According to LAK, Sc2VS4Cl2 (space group I4/mmm) has a highest spin magnetic moment among all atomic sites of 1.156 μ_B. According to GFN1-xTB (tight binding), YGa5Al2O12 (space group R3) has a polycrystalline shear modulus in the Voigt-Reuss-Hill approximation of 27.14 GPa, a VRH-averaged elastic modulus E of 75.99 GPa, a C11 of 196.0 GPa, a C12 of 128.9 GPa, a C13 of 74.96 GPa and a C33 of 197.8 GPa. According to PBE+D3(BJ), ordered MoSe1.5Te0.5 (space group P3m1) (+2.4% biaxial strain in the (0001) plane) has a perpendicular strain ε⊥ along the (0001) normal of -0.990 %. According to DFT-PBEsol, hexagonal La2O2S (space group P-3m1) (-1.2% uniaxial strain along [0001]) has an effective mass of electrons of 0.93 m_e.